At the DFT-PBEsol level, niobium atoms randomly occupying silicon lattice sites in NbSi2 (space group P6_222) (defect-to-lattice-site ratio 5.8:100, corresponding to 9% of the silicon positions) shows a shortest distance from Nb to the nearest Nb of 2.64 Å, a shortest distance from Nb to the nearest Si of 2.56 Å and a shortest distance from Si to the nearest Si of 2.48 Å.